With DFT-PBEsol, we obtain for Zn₂MgSSe₂ (space group No. 8) a lowest Γ-point phonon frequency excluding acoustic modes (imaginary reported as negative) of 65.93 cm⁻¹, an average ε∞ of 6.034, an orientation-averaged phonon thermal conductivity at 300 K of 10.74 W/m·K, an average κL at 300 K (isotopically pure) of 11.14 W/m·K and an isotropically averaged refractive index n(λ → ∞) of 2.456.
Calculations on Sn₂LaNaO₆ (space group No. 146) with DFT (r2SCAN) (remark: doubtful) yield a V/N of 12.8 Å3/atom.
Calculations on SiSn (space group Fmmm) (+1.6% biaxial strain in the (010) plane) with optB86b-vdW yield a theoretical energy gap of 0.00 eV.
With DFT (r2SCAN), we obtain for ScAlTa2O8 (space group Imm2) a formation enthalpy of -3.29 eV/atom.
With hybrid DFT (HSE06), we obtain for InAsSSe3 (space group P1) a V/N of 29.7 Å3/atom.
Calculations on RuVHf₄ (space group No. 123) with SCAN (remark: not the ground state) yield a density of electronic states g(E) within roughly 0.2 eV on either side of the Fermi level of 0.856 states/eV per atom, a degree of spin polarisation around EF of -11.39 % and a largest on-site spin moment of 2.112 μ_B.
With hybrid DFT (HSE06), we obtain for ordered Ge₀.₂₅Sn₀.₇₅ (space group No. 67) a density of electronic states g(E) within roughly 0.4 eV on either side of the Fermi level of 0.077 states/eV per atom.
Calculations on Mg2Zn5STe6 (space group R3m) (on the lattice of Cd2Zn5STe6) with hybrid DFT (HSE06) yield a theoretical energy gap of 1.68 eV.